Ti3Au2Ga in No. 123 by r2SCAN meta-GGA -> electric field gradient Vzz at Au -19.2 ×10²¹ V/m², EFG asymmetry parameter η at the Au site 0.00, Au NQCC (absolute value) 254 MHz, highest NQR transition frequency for Au 127 MHz
quartz-type germanium dioxide, complex formed by an O vacancy and an O vacancy (V_O–V_O) by HSE06 hybrid DFT (remark: v_O–v_O(+2) may not be converged) -> total spin moment for q = +2 0 μB